DFT results

According to DFT-r2SCAN, PtIr2Sc3 (space group P4/mmm) has a Sc 3d contribution to N(EF) in states per eV per Sc atom of 0.24, an Ir 5d contribution to N(EF) in states per eV per Ir atom of 0.24 and a Pt 5d contribution to N(EF) in states per eV per Pt atom of 0.25.

At the DFT-r2SCAN level, half-Heusler LiInSn (space group F-43m) shows an In 5s contribution to N(EF) in states per eV per In atom of 0.014, an In 5p contribution to N(EF) in states per eV per In atom of 0.027, a Sn 5s contribution to N(EF) in states per eV per Sn atom of 0.013 and a Sn 5p contribution to N(EF) in states per eV per Sn atom of 0.057.

According to DFT-r2SCAN, Ir2RhNpB2 (space group Cmmm) has a Np 6d contribution to N(EF) in states per eV per Np atom of 0.20, a Np 5f contribution to N(EF) in states per eV per Np atom of 0.50, a Rh 4d contribution to N(EF) in states per eV per Rh atom of 0.35, an Ir 5d contribution to N(EF) in states per eV per Ir atom of 0.44 and a B 2p contribution to N(EF) in states per eV per B atom of 0.16.

According to DFT-r2SCAN, GaAu2 (space group P21/m) has an Au 5d contribution to N(EF) in states per eV per Au atom of 0.10, a Ga 4s contribution to N(EF) in states per eV per Ga atom of 0.14 and a Ga 4p contribution to N(EF) in states per eV per Ga atom of 0.36.

At the DFT-r2SCAN level, Ti5Ge2Si2 (space group Cmce) shows a Ti 3d contribution to N(EF) in states per eV per Ti atom of 1.03, a Ge 4s contribution to N(EF) in states per eV per Ge atom of 0.010, a Ge 4p contribution to N(EF) in states per eV per Ge atom of 0.17 and a Si 3p contribution to N(EF) in states per eV per Si atom of 0.078.

At the r²SCAN+rVV10 level, Sn2AsSe4 (space group Cc) shows a Sn 5s contribution to N(EF) in states per eV per Sn atom of 0.10, a Sn 5p contribution to N(EF) in states per eV per Sn atom of 0.037, an As 4s contribution to N(EF) in states per eV per As atom of 0.014, an As 4p contribution to N(EF) in states per eV per As atom of 0.027 and a Se 4p contribution to N(EF) in states per eV per Se atom of 0.12.

According to r²SCAN+U+rVV10, Mn2SrCsI8 (space group P-3) has a Sr 4d contribution to N(EF) in states per eV per Sr atom of 0.065, a Mn 3d contribution to N(EF) in states per eV per Mn atom of 0.25 and an I 5p contribution to N(EF) in states per eV per I atom of 0.85.

At the r²SCAN+rVV10 level, Bi2AuIrBa (space group P21/m) shows a Ba 5d contribution to N(EF) in states per eV per Ba atom of 0.31, an Ir 5d contribution to N(EF) in states per eV per Ir atom of 0.72, an Au 5d contribution to N(EF) in states per eV per Au atom of 0.086, a Bi 6s contribution to N(EF) in states per eV per Bi atom of 0.057 and a Bi 6p contribution to N(EF) in states per eV per Bi atom of 0.43.

According to r²SCAN+rVV10, Sn5AsTe4 (space group I4/mmm) has a Sn 5s contribution to N(EF) in states per eV per Sn atom of 0.16, a Sn 5p contribution to N(EF) in states per eV per Sn atom of 0.17, an As 4s contribution to N(EF) in states per eV per As atom of 0.031, an As 4p contribution to N(EF) in states per eV per As atom of 0.77, a Te 5s contribution to N(EF) in states per eV per Te atom of 0.019 and a Te 5p contribution to N(EF) in states per eV per Te atom of 0.28.

According to DFT-r2SCAN, YPd3Au4 (space group Immm) has an Y 4d contribution to N(EF) in states per eV per Y atom of 0.44, a Pd 4d contribution to N(EF) in states per eV per Pd atom of 0.21 and an Au 5d contribution to N(EF) in states per eV per Au atom of 0.11.

At the DFT-r2SCAN level, Ga5Sr6N (space group R-3c) shows a Sr 4d contribution to N(EF) in states per eV per Sr atom of 0.61, a Ga 4s contribution to N(EF) in states per eV per Ga atom of 0.015, a Ga 4p contribution to N(EF) in states per eV per Ga atom of 0.56 and a N 2p contribution to N(EF) in states per eV per N atom of 0.075.

At the DFT-r2SCAN level, GaPt5Fe2 (space group Pbam) shows a Fe 3d contribution to N(EF) in states per eV per Fe atom of 0.85, a Pt 5d contribution to N(EF) in states per eV per Pt atom of 0.24, a Ga 4s contribution to N(EF) in states per eV per Ga atom of 0.028 and a Ga 4p contribution to N(EF) in states per eV per Ga atom of 0.14.

According to DFT-r2SCAN, Sc2Hf2Zr3 (space group C2/m) has a Sc 3d contribution to N(EF) in states per eV per Sc atom of 0.70, a Hf 5d contribution to N(EF) in states per eV per Hf atom of 0.81 and a Zr 4d contribution to N(EF) in states per eV per Zr atom of 0.82.

According to DFT-r2SCAN, PtNi4Sc5 (space group P4/mmm) has a Sc 3d contribution to N(EF) in states per eV per Sc atom of 0.52, a Ni 3d contribution to N(EF) in states per eV per Ni atom of 0.47 and a Pt 5d contribution to N(EF) in states per eV per Pt atom of 0.21.

According to DFT-r2SCAN, Pt8PdRu2 (space group C2/m) has a Ru 4d contribution to N(EF) in states per eV per Ru atom of 1.67, a Pd 4d contribution to N(EF) in states per eV per Pd atom of 1.03 and a Pt 5d contribution to N(EF) in states per eV per Pt atom of 1.07.

At the DFT-r2SCAN level, SnCu2Y5 (space group I4/mcm) shows an Y 4d contribution to N(EF) in states per eV per Y atom of 1.07, a Cu 3d contribution to N(EF) in states per eV per Cu atom of 0.091, a Sn 5s contribution to N(EF) in states per eV per Sn atom of 0.024 and a Sn 5p contribution to N(EF) in states per eV per Sn atom of 0.28.

According to r²SCAN+rVV10, Bi2Sc2Ca2P (space group I4/mmm) has a Ca 3d contribution to N(EF) in states per eV per Ca atom of 0.37, a Sc 3d contribution to N(EF) in states per eV per Sc atom of 1.41, a Bi 6s contribution to N(EF) in states per eV per Bi atom of 0.010, a Bi 6p contribution to N(EF) in states per eV per Bi atom of 0.059 and a P 3p contribution to N(EF) in states per eV per P atom of 0.077.

At the r²SCAN+rVV10 level, Bi4PtRh3Sr2 (space group P-4m2) shows a Sr 4d contribution to N(EF) in states per eV per Sr atom of 0.39, a Rh 4d contribution to N(EF) in states per eV per Rh atom of 0.73, a Pt 5d contribution to N(EF) in states per eV per Pt atom of 0.37, a Bi 6s contribution to N(EF) in states per eV per Bi atom of 0.057 and a Bi 6p contribution to N(EF) in states per eV per Bi atom of 0.44.

According to DFT-r2SCAN, Ga4ZnNi2 (space group R-3m) has a Ni 3d contribution to N(EF) in states per eV per Ni atom of 0.42, a Zn 3d contribution to N(EF) in states per eV per Zn atom of 0.009, a Ga 4s contribution to N(EF) in states per eV per Ga atom of 0.058 and a Ga 4p contribution to N(EF) in states per eV per Ga atom of 0.38.

At the r²SCAN+rVV10 level, Bi2Mg2La (space group P-3m1) shows a La 5d contribution to N(EF) in states per eV per La atom of 1.45, a La 4f contribution to N(EF) in states per eV per La atom of 0.26, a Bi 6s contribution to N(EF) in states per eV per Bi atom of 0.024 and a Bi 6p contribution to N(EF) in states per eV per Bi atom of 0.10.

At the DFT-r2SCAN level, Pd4RhBa2Sb3 (space group P-4m2) shows a Ba 5d contribution to N(EF) in states per eV per Ba atom of 0.47, a Rh 4d contribution to N(EF) in states per eV per Rh atom of 2.05, a Pd 4d contribution to N(EF) in states per eV per Pd atom of 0.46, a Sb 5s contribution to N(EF) in states per eV per Sb atom of 0.040 and a Sb 5p contribution to N(EF) in states per eV per Sb atom of 0.64.

According to DFT-r2SCAN, Pd3Ca2Sr2 (space group C2/m) has a Sr 4d contribution to N(EF) in states per eV per Sr atom of 0.38, a Ca 3d contribution to N(EF) in states per eV per Ca atom of 0.29 and a Pd 4d contribution to N(EF) in states per eV per Pd atom of 0.079.

At the r²SCAN+rVV10 level, CuLaSb2 (space group P4/nmm) shows a La 5d contribution to N(EF) in states per eV per La atom of 0.27, a La 4f contribution to N(EF) in states per eV per La atom of 0.11, a Cu 3d contribution to N(EF) in states per eV per Cu atom of 0.12, a Sb 5s contribution to N(EF) in states per eV per Sb atom of 0.027 and a Sb 5p contribution to N(EF) in states per eV per Sb atom of 0.41.

According to DFT-r2SCAN, Sn2CuRhLa (space group P21/m) has a La 5d contribution to N(EF) in states per eV per La atom of 0.69, a La 4f contribution to N(EF) in states per eV per La atom of 0.10, a Rh 4d contribution to N(EF) in states per eV per Rh atom of 0.49, a Cu 3d contribution to N(EF) in states per eV per Cu atom of 0.096, a Sn 5s contribution to N(EF) in states per eV per Sn atom of 0.039 and a Sn 5p contribution to N(EF) in states per eV per Sn atom of 0.40.